First-principles data

When a silicon vacancy (Vac_{Si}) in VSi2 in P6_222, no. 180 is calculated with r2SCAN + dilute-defect thermodynamics (remark: this method missed its lab check on diffusion in compounds), the E_f^eff (300 °C, stoichiometric) is 2.16 eV, the apparent activation energy of defect formation at 300 °C for a 0.2 at.% Si excess is 3.20 eV and the apparent activation energy of defect formation at 300 °C for a 0.2 at.% V excess is 1.47 eV.

We ran PBEsol + dilute-defect thermodynamics on the platinum self-interstitial (Pt_{i}) in AlPt in P2_13, no. 198 (in an interstitial hole (non-split), lowest formation energy among the sites found) (remark: not checked against measurements) and found that its E_f^eff (300 °C, stoichiometric) is 4.14 eV, its apparent activation energy of defect formation at 300 °C for a 0.2 at.% Al excess is 5.29 eV and its apparent activation energy of defect formation at 300 °C for a 0.2 at.% Pt excess is 3.36 eV.